We ran r2SCAN on an In atom (bonded to 5 O at 2.00 to 2.15 Å) in amorphous InGaZnO4 of low density (5.53 g/cm³) (defect-free, quenched sample 6) (remark: such values missed their lab check, which had only other elements; a learned potential made the glass) and found that its quadrupole coupling C_Q of ¹¹⁵In is 173 MHz and its field-gradient asymmetry η is 0.61.